Simulation summary

* a-InGaZnO4 (cooling rate 270 K/ps), O atom (bonded to 1 In and 2 Ga; 3.39 Å from the defect) at interstitial H (charge -1; as H on metal; nearest metals Ga at 1.6 Å, Zn at 2.5 Å, Zn at 2.8 Å, Ga at 3.1 Å and Ga at 3.2 Å): r2SCAN (remark: such values missed their lab check; a learned potential made the glass; usually not the lowest form at this charge) quadrupole coupling C_Q of ¹⁷O 4.80 MHz, field-gradient asymmetry η 0.67
* amorphous 1:2:1 indium-gallium-zinc oxide, In atom (neighbours O at 2.19, 2.19, 2.22, 2.25 and 2.31 Å; H at 1.75 Å; nearest metal Zn at 2.94 Å; 1.75 Å from the defect) at interstitial H (charge -1; as H on metal; nearest metals In at 1.8 Å, Ga at 2.2 Å, Ga at 2.7 Å, Zn at 3.1 Å and In at 3.1 Å): r2SCAN (remark: such values missed their lab check, which had only other elements; a learned potential made the glass; usually not the lowest form at this charge) quadrupole coupling C_Q of ¹¹⁵In -324 MHz, field-gradient asymmetry η 0.21